Calculated properties

In the lab, NbO2 (I41/a) shows an electronic permittivity of 7.2 (low-temperature phase (distorted rutile), in the basal plane, 298 K, IR reflectance oscillator fit). With r2SCAN, we obtain for α-NbO2 (#88) an ε_∞ of 9.73, a lowest optic-mode frequency ω_opt,min of 72 cm^-1, a wavenumber of the highest vibrational mode at the Brillouin zone center with TO–LO splitting of 777 cm^-1, a maximum principal refractive index n_max of 3.13 and a largest principal value of Z*(Nb) of 7.85 e.
Calculations on PbSn2GeS4 (#26) with r2SCAN yield an atomic volume of 25.2 Å³ per atom.
Calculations on CoNiBeSi (F-43m) with PBEsol, harmonic yield a lowest Γ-point optical phonon frequency (PBEsol, negative if imaginary) of 221 cm^-1, a PBEsol wavenumber of the highest mode at q = 0 with no LO-TO correction of 422 cm^-1, a lowest phonon frequency at cell-doubling q-points (PBEsol, negative if imaginary) of 137 cm^-1, a GGA-PBEsol frequency of the leading phonon instability (negative, 0 if absent) of 0 cm^-1, a maximum phonon frequency (PBEsol) of 441 cm^-1 and an average phonon frequency (PBEsol) of 289 cm^-1.
With r2SCAN+D4, we obtain for La2TeI2 (#164) a formation enthalpy of -1.75 eV atom⁻¹.